formula  space group  case  method  result
Co₄Al₃Ni  Immm  lattice fixed to that of Co₄Pt₃Ni  DFT-PBEsol  magnetization M 0.41 μB/atom
CrNi₈  I4/mmm  -  PET-OMat-S (machine-learned potential)  bulk elastic modulus 195 GPa